Computed values

formula  space group  case  method  remark  result
Au5Zn2  C2/c  -  vdW-DF2  -  N(E) within ~0.4 eV of EF 0.261 states/eV per atom
Mg2Zn3SSe4  R3m  (11-20) surface, 4.0 Å film  r²SCAN  -  valence band maximum below the vacuum level 6.12 eV
Cu4PdPt4  I4/mmm  -  HSE06  doubtful: it includes the strain energy of another functional's geometry  ΔEf -0.15 eV/atom
InGa3AsSb3  Cm  neutral Sb vacancy (next to 5 Ga and 2 Sb), 32-atom cell  PBEsol  -  N(E) within ~0.4 eV of EF 0.410 states/eV per atom
Zn3CrZr4  P4/mmm  -  PBEsol+DMFT  -  theoretical E_gap 0.00 eV
Al6N4AsP  Cm  -  PBEsol  -  ΔEf -1.04 eV/atom
InYSe2S  Cm  -  HSE06+D3  -  mean atomic volume 27.7 Å³ per atom
RuSr2KO5(1 0 0) slab  Immm  film 7.7 angstroms in thickness  HSE06  not the ground state  maximum local spin moment 1.760 μB